Calculated properties

the reaction CO2* → CO* + O* on Ni(111) by RPBE//rev-vdW-DF2 (remark: not checked against measurements) => reaction energy relative to isolated adsorbed species, without coadsorbate interactions -0.49 eV
splitting of Ru(PF3)3* into co-products Ru(PF3)2* and PF3* on the (0001) face of ruthenium by rev-vdW-DF2 (remark: this method puts whole depositions too far uphill) => reaction energy relative to isolated adsorbed species, without coadsorbate interactions -0.15 eV
bare TiN(100) slab, reaction Mo(NMe2)4 → C8H23MoN4* + H* (by C-H scission, on the surface's metal atoms; Mo(NMe2)4 = tetrakis(dimethylamido)molybdenum) at a full inhibitor layer of bis(dimethylamino)dimethylsilane (bound by SiMe2(NMe2)2 → SiC4H12N* + C2H6N*; 1.1 per nm²), 1.78 nm² surface unit cell by rev-vdW-DF2//r2SCAN+rVV10 (remark: not checked against measurements; its electronic state is in doubt; other bonds change too) => adsorbed-product state energy with respect to the isolated reactants 0.22 eV
Pt(111) (clean surface), reaction Mo(MeCp)(CO)2(NO) → Mo(MeCp)(CO)(NO)* + CO* (Mo(MeCp)(CO)2(NO) = dicarbonyl(methylcyclopentadienyl)(nitrosyl)molybdenum), 1.07 nm² surface unit cell by RPBE//r2SCAN+rVV10 (remark: not checked against measurements; its electronic state is in doubt) => energy of the adsorbed products relative to the separated reactants, with surface annealing -1.52 eV